Crystal & Symmetry & Method & Result \\
\hline
Y2TiS5 & Pnma & r²SCAN & number of electrons in occupied 4d states per Y atom 1.8; number of electrons in occupied 3d states per Ti atom 2.6; titanium 3d band centre (filled states only, valence band top at zero) -2.72 eV; number of electrons in occupied 3p states per S atom 4.7; sulfur 3p band centre (filled states only, valence band top at zero) -2.83 eV \\
PuIn & P4/mmm & r²SCAN & number of electrons in occupied 5p states per In atom 1.7; occupied In 5p band center relative to the Fermi level -2.02 eV \\
HoRhIn & P$\bar{6}$2m & r²SCAN & number of electrons in occupied 5d states per Ho atom 2.0; occupied Ho 5d band center relative to the Fermi level -2.41 eV; number of electrons in occupied 4d states per Rh atom 8.5; occupied Rh 4d band center relative to the Fermi level -2.27 eV; number of electrons in occupied 5s states per In atom 1.1; occupied In 5s band center relative to the Fermi level -6.04 eV \\
Pd15AgSn4 & P4/mmm & r²SCAN & number of electrons in occupied 5p states per Sn atom 2.4; occupied Sn 5p band center relative to the Fermi level -4.24 eV \\
ScZr$_{2}$Ir$_{3}$ & P$\bar{3}$m1 & r²SCAN & number of electrons in occupied 3d states per Sc atom 1.8; occupied Sc 3d band center relative to the Fermi level -3.27 eV; number of electrons in occupied 4d states per Zr atom 3.0; occupied Zr 4d band center relative to the Fermi level -3.63 eV; number of electrons in occupied 5d states per Ir atom 8.0; occupied Ir 5d band center relative to the Fermi level -3.44 eV \\
Ba5Bi2O9(O2) & C2 & r²SCAN & number of electrons in occupied 2p states per O atom 5.1; oxygen 2p band centre (filled states only, valence band top at zero) -2.49 eV \\
Pb2Bi2Te4S & P-3m1 & r2SCAN+rVV10 & number of electrons in occupied 6s states per Pb atom 1.9; lead 6s band centre (filled states only, valence band top at zero) -7.58 eV; number of electrons in occupied 6p states per Pb atom 1.7; number of electrons in occupied 6s states per Bi atom 2.0; bismuth 6s band centre (filled states only, valence band top at zero) -10.85 eV; number of electrons in occupied 6p states per Bi atom 2.6 \\
CsAuBr2Cl & I4/mmm & r2SCAN+rVV10 & number of electrons in occupied 5p states per Cs atom 6.0; cesium 5p band centre (filled states only, valence band top at zero) -7.47 eV; number of electrons in occupied 5d states per Au atom 9.4; gold 5d band centre (filled states only, valence band top at zero) -3.51 eV; number of electrons in occupied 4p states per Br atom 5.4; bromine 4p band centre (filled states only, valence band top at zero) -2.47 eV \\
VRu$_{6}$Ga$_{5}$ & Immm & r²SCAN & number of electrons in occupied 4p states per Ga atom 2.1; occupied Ga 4p band center relative to the Fermi level -3.88 eV \\
PdPtBi4 & P4/mmm & r2SCAN+rVV10 & number of electrons in occupied 4d states per Pd atom 9.3; occupied Pd 4d band center relative to the Fermi level -3.24 eV; number of electrons in occupied 5d states per Pt atom 9.1; occupied Pt 5d band center relative to the Fermi level -3.46 eV; number of electrons in occupied 6s states per Bi atom 1.9; occupied Bi 6s band center relative to the Fermi level -10.88 eV \\
Hf$_{2}$Pd$_{2}$Zn$_{3}$ & C2/m & r²SCAN & number of electrons in occupied 5d states per Hf atom 3.3; occupied Hf 5d band center relative to the Fermi level -2.33 eV; number of electrons in occupied 4d states per Pd atom 9.3; occupied Pd 4d band center relative to the Fermi level -3.96 eV; number of electrons in occupied 3d states per Zn atom 9.9; occupied Zn 3d band center relative to the Fermi level -7.49 eV \\
NbS2 & P63mc & r2SCAN+rVV10 & number of electrons in occupied 4d states per Nb atom 4.0; number of electrons in occupied 3p states per S atom 4.4; occupied S 3p band center relative to the Fermi level -3.20 eV \\